Computed values

According to PBEsol (partly with r2SCAN force constants) + T-matrix and Boltzmann transport, Gd incorporated on the Ga sublattice in ZnInGaO4 (zinc indium gallium oxide) [R3m] (ordered cell, neutral defect density 1e20 cm⁻³) (remark: the same calculation in r2SCAN missed its lab check; the real, disordered material conducts heat much less well) has an average phonon-defect scattering rate at 0.5 THz due to force-constant changes only of 0.0056 ns⁻¹, an average phonon-defect scattering rate at 1 THz due to force-constant changes only of 0.10 ns⁻¹, an average phonon-defect scattering rate at 1.5 THz due to force-constant changes only of 0.68 ns⁻¹, an average phonon-defect scattering rate at 2 THz due to force-constant changes only of 7.4 ns⁻¹, an average phonon-defect scattering rate at 3 THz due to force-constant changes only of 35 ns⁻¹ and an average phonon-defect scattering rate at 4 THz due to force-constant changes only of 41 ns⁻¹.

According to HSE06 (partly with r2SCAN force constants) + T-matrix and Boltzmann transport, Cu on Ga's site in alpha-Ga2O3 [R-3c] (neutral, 2 unpaired electrons, 1e20 defects/cm³) (remark: the same calculation in r2SCAN missed its lab check; leaves out scattering by the defect's spin or reorientation) has an average phonon-defect scattering rate at 1.5 THz due to force-constant changes only of 0.13 ns⁻¹, an average phonon-defect scattering rate at 2 THz due to force-constant changes only of 0.47 ns⁻¹, an average phonon-defect scattering rate at 3 THz due to force-constant changes only of 2.9 ns⁻¹, an average phonon-defect scattering rate at 4 THz due to force-constant changes only of 13 ns⁻¹, an average phonon-defect scattering rate at 6 THz due to force-constant changes only of 13 ns⁻¹ and an average phonon-defect scattering rate at 8 THz due to force-constant changes only of 12 ns⁻¹.